{"formula": "Si(100)-(2×1), with one OH and one H on each dimer, and every OH on the same side of the row", "case": "reaction O-H* + Sn(NMe2)4 → O-Sn(NMe2)3* + HNMe2 (first ligand exchange), 1.18 nm² cell", "xc": "ωB97M-V//r2SCAN+rVV10", "remark": "r2SCAN+rVV10 missed its lab check on barriers; a lower path may exist", "activation barrier from the adsorbed state [eV]": 0.15, "ΔE‡ measured from the infinitely separated reactants [eV]": -1.05, "reverse barrier from the adsorbed products [eV]": 0.80, "overall energy barrier including desorption (largest rise from any state to a later one) [eV]": 0.56}